Simulation summary

According to HSE06//r2SCAN+rVV10, a rearranged form of bare monoclinic HfO2(001), after replacing 11.4 O per nm² by S (1.05 nm² cell) (remark: a rebuilt layer, which a real surface needn't reach) has an E_vac(modified) − E_vac(unmodified), each relative to the potential deep in the slab of 0.35 eV.
According to rev-vdW-DF2, AlHCl on W(110) has a d(Al_ads–W_surf), shortest of 2.60 Å, a d(H_ads–W_surf), shortest of 1.82 Å, an adsorbate Al–Cl bond length of 2.11 Å and an adsorbate Al–H bond length of 1.80 Å.
According to DFT (r2SCAN), an O atom (bonded to 3 Ga; 3.10 Å from the defect) at an O vacancy holding one H (charge -1; as H on metal; the missing O was bonded to 3 Ga; nearest metals Ga at 1.4 Å, Ga at 1.6 Å, Ga at 2.2 Å, Ga at 3.4 Å and Zn at 3.4 Å) in gallium zinc oxide (amorphous, 2 Ga per 1 Zn) (remark: such values missed their lab check; a learned potential made the glass; metals trap two of the electrons, and in HSE06 such forms are almost never as stable as charge +1) has a ¹⁷O NMR quadrupolar coupling parameter C_Q of 6.03 MHz and an EFG tensor asymmetry of 0.16.
At the scalar-relativistic Hartree-Fock level, an isolated pair of neutral Lu and Tl atoms (lowest electronic state found, relative to the separate atoms) (remark: not checked against measurements) shows a potential energy of interaction with the atoms 1 Å apart of 322.0 eV and a potential energy of interaction with the atoms 1.1 Å apart of 206.1 eV.
At the DFT (r2SCAN) level, diffusion of interstitial F in c-boron nitride (path: the lowest for long-range travel, charge +1) (remark: depends on the cell's size; not checked against measurements) shows a lowest eigenvalue of the saddle-point elastic dipole tensor relative to the orientation-averaged ground state (positive for lattice expansion) of -15.6 eV, an intermediate principal value of the saddle-point elastic dipole tensor relative to the orientation-averaged ground state (positive = expansive) of 12.1 eV and a maximum eigenvalue of the elastic dipole difference P_saddle − ⟨Pgs⟩, with ⟨ ⟩ the average over orientations (positive = expansive) of 21.0 eV.
According to ωB97M-V//ωB97X-D3(BJ), the dissociative (e,2e) ionization of gas-phase RuH(PF₃)₃ to PF₃⁺ and neutral RuH(PF₃)₂ (remark: not checked against measurements) has a thermodynamic threshold energy at 0 K of 13.01 eV.
According to LAK, Be2 Zr1 [P6/mmm] (remark: not checked against measurements; the lattice has imaginary phonons at 295 K in one or more functionals) has a Fermi surface area (both spin channels included) of 31.9 Å⁻², an average carrier speed at the Fermi level of 5.14 ×10⁵ m/s and a density of states at the Fermi level of 0.535 states/(eV atom).
At the HSE06 (relaxed in HSE06) level, interstitial O in amorphous In-Ga-Zn-O with an In:Ga:Zn atomic ratio of 4:1:1 (at a site where it rests at charge 0 as a peroxide ion, with O bonded to Zn at 2.01 Å, In at 2.21 Å, In at 2.65 Å, and O bonded to In at 2.20 Å, In at 2.26 Å) (remark: a learned potential made the glass; not checked against measurements, and a related check on crystals missed; one site in one model; includes a lasting rearrangement of the glass) shows a correlation energy U of -0.88 eV.
According to scalar-relativistic ωB97M-V, an isolated pair of neutral P and Y atoms (lowest electronic state found, relative to the separate atoms) (remark: not checked against measurements) has a potential energy of interaction with the atoms 1.8 Å apart of 1.434 eV, a potential energy of interaction with the atoms 2 Å apart of -1.659 eV and a potential energy of interaction with the atoms 2.2 Å apart of -2.714 eV.
According to ωB97X-D3(BJ), gaseous Sr(allyl) (name: (allyl)strontium) has a distance from the Sr centre to the nearest ligand C atom of 2.675 Å and a maximum centre-to-ligand Sr–C distance of 2.705 Å.
At the HSE06-D3(BJ)//r2SCAN+rVV10 level, the reaction H* + H* → H2(g) (recombinative desorption) at neighbouring atoms of two dimers in one row (Ge-H and Ge-H) on H-covered Ge(001)-2×1, with one Sn atom as the first atom's partner in its dimer (2.56 nm² cell) (remark: r2SCAN+rVV10 missed its lab check on barriers) shows an activation barrier of 1.75 eV and an energy barrier of the reverse surface reaction, from adsorbed products of 0.24 eV.
At the DFT-LDA level, wurtzite AlN with Ca on 8.33% of the cation sites and Ti on 8.33% of the cation sites (stress-free, one quasi-random Al40Ca4Ti4N48 cell) shows an ε⊥^S (static, E ⊥ c) of 9.40 and a clamped static relative permittivity along the c axis of 11.88.
At the r2SCAN with HSE06 band edges + a polaron self-interaction correction level, Zn on Si's site in alpha-quartz SiO2 [P3221] (in the growth that favours it most, with chemical potentials relative to the elements of -2.3 eV for Zn and -6.86 eV for Si) (remark: not converged with the cell's size; not checked against measurements) shows a formation energy at the VBM for charge state -1 of 6.63 eV and a defect formation energy with EF halfway between the VBM and CBM of 2.73 eV.
At the LAK on r2SCAN geometries level, an O atom (bonded to 2 In and 2 Zn; 3.33 Å from the defect) at an O vacancy (charge 0; the missing O was bonded to 3 In and 1 Zn; nearest metals Zn at 1.7 Å, In at 1.8 Å, In at 2.2 Å, In at 2.6 Å and Zn at 3.5 Å) in a-InGaZnO (In:Ga:Zn = 2:1:1) (remark: such values missed their lab check; a learned potential made the glass) shows a ¹⁷O NMR quadrupolar coupling parameter C_Q of -2.18 MHz.
At the rev-vdW-DF2 level, the reaction RuCp2* → Ru(cyclo[CCHCHCHCH])(Cp)* + H* on Ru(0001) precovered with 7.5 NH per nm² (1.59 nm² cell) shows a TS C···H distance (bond cleavage) of 1.52 Å, an imaginary frequency of the transition state (magnitude, rigid slab) of 874 cm-1, a net Bader charge of the adsorbate at the transition state of -0.30 e and a ΔE_ZPE‡ for the forward reaction of -0.21 eV.
At the DFT (r2SCAN) level, Pd at the Σ11 (113)[1-10] symmetric tilt grain boundary in fcc Cu (one solute atom per 0.85 nm²) (remark: only its sign was checked against measurements) shows a Rice-Wang ΔW_sep per solute, most favorable free-surface site on either side of the fracture (< 0 embrittling) of 0.01 eV and a change in work of separation per unit area (solute at its most stable site on either fracture surface) of 0.00 J m-2.